Calculated properties

DFT-r2SCAN gives the (010) surface of Zr2AlGe (P21/m) (remark: on (010), next to Zr) a r²SCAN barrier height ΔE‡ for dissociating adsorbed H2 of 0.05 eV and a DFT-r2SCAN transition-state energy for bond cleavage in H2 of -0.35 eV.
DFT-r2SCAN gives Mg4RhAg3 (Im-3m) an E_f of -0.27 eV atom⁻¹.
r2SCAN+rVV10 predicts that CsCu2Ti2Te8 (Cm) has a volume per atom of 30.6 Å³ per atom.
r2SCAN+rVV10 gives Sc2PbP (R-3m) an E_f of -1.14 eV atom⁻¹.
DFT-r2SCAN gives BiGa2Se4 (P4/nnc) a calculated band gap of 2.37 eV.
r2SCAN+rVV10 gives the (1 1 2) facet of BeGeSb2 (I-42d) (remark: may be polar) a specific surface energy of 0.88 J/m2.
the study of adsorption in HSE06 (starting from r2SCAN's structures) predicts that the (0 0 1) facet of Mg4Zr (I4/mmm) has an energy of hydrogen adsorption with the Heyd–Scuseria–Ernzerhof (HSE06) functional of 0.20 eV, an energy of sulfur adsorption with the Heyd–Scuseria–Ernzerhof (HSE06) functional of -2.43 eV and a hydrogen adsorption energy minus sulfur adsorption energy with the HSE06 hybrid functional of 2.63 eV.
DFT-r2SCAN predicts that the (010) surface of MAB phase Mn2AlB2 (Cmmm) has a r²SCAN ΔE_ads(O) of -1.619 eV.
DFT-r2SCAN gives the (01-12) facet of Zr8O2N3 (R-3m) a molecular H2 adsorption energy (DFT, r2SCAN) of -0.21 eV.
DFT-HSE06 predicts that hexagonal antiperovskite Ba3SbN has a calculated min. direct gap of 1.48 eV and a calculated E_gap with SO coupling of 1.34 eV.
RPBE gives the (0001) surface of ZrCl (R-3m) a *OOH adsorption energy ΔE from RPBE of 5.05 eV.
DFT-r2SCAN predicts that Ti4O (Pm-3m) has a volume per atom of 14.3 Å³ per atom.